Compound & Space group & Case & Method & Lowest phonon frequency (over a small supercell's wavevectors without the translations, negative if imaginary, at 14% shear strain) [THz] \\
\hline
cubic MgO & #225 & in shear on (110) along [1-10], other stresses relaxed & r²SCAN & 1.24 \\